First-principles data

ordered CdSe<sub>0.25</sub>S<sub>0.75</sub> in #215
functional: Stillinger-Weber (force field)
bulk modulus B: 59 GPa

V<sub>2</sub>CrAuO<sub>7</sub> in #5, neutral chromium interstitial (Cr<sub>i</sub>), 33-atom cell, from the pure elements
functional: LDA
remark: doubtful: it includes the strain energy of another functional's geometry
energy of formation: 0.69 eV